Calculated properties

[PBEsol] AlAuPd2 (P4/mmm, No. 123): B0 = 179 GPa
[HSEsol+SOC] GaCdZr4 (I422, No. 97), +2% uniaxial strain along [110]: computed bandgap energy = 0.00 eV
[PET-OMAD-S (machine-learned potential)] SnGa2Sr3Si (Imm2, No. 44): B0 = 39 GPa
[PET-MAD-S 1.6 (machine-learned potential)] PdPt (I41/amd, No. 141): ΔHf = -0.05 eV per atom
[PBEsol] MoTa2HfO6 (R3, No. 146) (remark: doubtful): mean atomic volume = 11.5 Å^3/atom
[SevenNet-0+D3(BJ) (machine-learned potential)] SbAs3O4F4 (P1, No. 1): ΔHf = -1.67 eV per atom
[r2SCAN] BaMg6Al2 (P4/mmm): phonon-induced electrical resistivity parallel to the basal plane at 300 K = 12.93 uOhm cm, ρc (phonon-limited, 300 K) = 12.97 uOhm cm, e-ph coupling constant = 0.288, electron mean free path λ (300 K) = 14.30 nm
[PBEsol] ZnAlRu3Ta (I4/mmm, No. 139): mean atomic volume = 14.0 Å^3/atom
[PBEsol] AlTi2InSb4 (R3m, No. 160): mean atomic volume = 27.5 Å^3/atom
[r2SCAN] HfBa2S4 (I4/mmm, No. 139), -2.25% biaxial strain in the (001) plane, other dimensions held: energy relative to the unstrained structure = 14.70 meV/atom, mean in-plane normal stress in the tension-positive convention = -4.034 GPa
[PET-OMat-S (machine-learned potential)] NbTi2N3 (Immm, No. 71) (remark: without LO-TO splitting): highest-frequency Γ mode without LO–TO splitting = 549 cm⁻¹
[PET-MAD-S 1.6 (machine-learned potential)] GeSi7 (I-42m), +2% biaxial strain in the (001) plane: energy relative to the unstrained structure = 7.197 meV/atom, mean in-plane normal stress in the tension-positive convention = 2.762 GPa